| formula | space group | system | method | density of states within about 0.2 eV of the Fermi level [states/eV per atom] |
|---|---|---|---|---|
| BiSb3S3Te3 | Imm2 | at 6 GPa | revTPSS | 0.469 |